DFT results

With DFT-PBEsol, we obtain for RbCdIrI4Cl2 (space group C2) an electron effective mass of 1.58 m_e.
With vdW-DF-cx, we obtain for the sodium calcium lutetium fluoride NaCaLuF6 (space group P3) an electron effective mass of 0.52 m_e.
Calculations on the rubidium cadmium iridium hydride RbCdIrH6 (space group F-43m) with DFT-r2SCAN yield an electron effective mass of 1.04 m_e.
With WC, we obtain for ordered Ga2Se1.5S0.5Te (space group Cm) (remark: doubtful) an electron effective mass of 0.36 m_e.
With DFT-PBEsol, we obtain for ordered InPSTe1.5Se1.5 (space group P1) an electron effective mass of 0.75 m_e.
Calculations on the Ti-Ni-In-Bi compound Ti2Ni2InBi (space group I-42d) with HISS (remark: doubtful) yield an electron effective mass of 0.49 m_e.
With DFT-r2SCAN, we obtain for the gallium vanadium oxide GaVO4 (space group Cmcm) (remark: doubtful) an electron effective mass of 3.26 m_e.
With DFT-r2SCAN, we obtain for Cs3Rb5S4 (space group Pm) an electron effective mass of 0.34 m_e.
Calculations on B2NP (space group P-4m2) with WC yield an electron effective mass of 0.25 m_e.
With MS0, we obtain for the strontium yttrium silver selenide Sr2YAgSe4 (space group P2/m) an electron effective mass of 0.47 m_e.
Calculations on CsRbGeBr2Cl2 (space group I4mm) with HISS yield an electron effective mass of 0.24 m_e.
Calculations on ordered Rb0.5Li0.5TaO3 (space group Pmm2) with TASK yield an electron effective mass of 0.51 m_e.
Calculations on Li3SbO4 (space group P-43n) with TM yield an electron effective mass of 0.49 m_e.
Calculations on Ga2AlPSb2 (space group Imm2) with DFT-PBEsol (remark: doubtful: the gap is so narrow that the bands may be inverted) yield an electron effective mass of 0.04 m_e.
Calculations on ordered Al0.25Ga0.75OF (space group P3m1) with PBEsol+D3 yield an electron effective mass of 0.34 m_e.
With DFT-PBEsol, we obtain for Ca3PBr3 (space group Pm-3m) an electron effective mass of 0.39 m_e.